Computed values

zinc substituting for hafnium near the interface of amorphous HfO$_{2}$ on amorphous In$_{3}$GaZn$_{2}$O$_{8}$ (distance to interface 1 = 5.4 Å, in a-HfO$_{2}$, O coordination number 6) was studied in TASK (remark: one site in one model; involves a charge at which the stack's own anions bond to each other; the same calculation in HSE06 missed its lab check), where its effective correlation energy U (charge -1) equals -0.42 eV.
Within DD-r2SCAN, W on In's site next to interstitial O in InGaZnO4 (P2/m) (with its cations ordered, on the In site with 6 O neighbours at a mean 2.19 Å, net spin 1 μB at charge +2 and 0 μB at charge +1, in a metastable form at charge +1) (remark: one charge is never the lowest (negative U)) is found to have a transition level above valence band (+2/+1) of 1.78 eV and a transition level below conduction band (+2/+1) of 2.31 eV.
S on O's site in HfZrO4 (Pc) (polar orthorhombic phase, Hf and Zr in alternate (001) planes, charge +1, spin 1/2, on the O site with 2 Hf and 1 Zr at a mean 2.11 Å, about C1 symmetry, nucleus: O with 2 Zr at 2.05 to 2.14 Å and 1 Hf at 2.14 Å, 3.02 Å from the atom with the most spin) was studied in HSE06 hybrid DFT (remark: this charge is never the stable one), where its principal ¹⁷O hyperfine value (smallest in size) equals -3.25 MHz, its principal ¹⁷O hyperfine value (middle in size) equals -3.35 MHz, its principal ¹⁷O hyperfine value (largest in size) equals -12.4 MHz and its core-polarization part of the isotropic ¹⁷O hyperfine coupling equals 2.35 MHz.
A Br atom (bonded to Al of the surface) of reacted HBr (split into Br (on Al) and H (on O)) on bare amorphous Al$_{2}$O$_{3}$ substrate (coverage 0.90 × 10¹⁴ cm⁻²) was studied in HSE06 ΔSCF on r2SCAN+rVV10 geometries (remark: not checked against measurements; one small patch, and a learned potential made the glass; other products may be lower), where its core-level Br 3d5/2 binding-energy shift (relative to Br bonded to H in gaseous HBr) equals -2.74 eV.